Simulation summary

[DD-PBE0 on HSE06 geometries] hexagonal GaN, (Fe_Ga + Liᵢ) complex, charge 0, spin 2, about Cs symmetry, nucleus: Ga with 4 N at 1.92 to 2.00 Å and 1 Li at 2.36 Å, 3.39 Å from the atom with the most spin, mean of 2 alike: nuclear quadrupole coupling constant (NQCC) of gallium-69 = 17.6 MHz, net spin within the atom's Voronoi cell = 0.005 electrons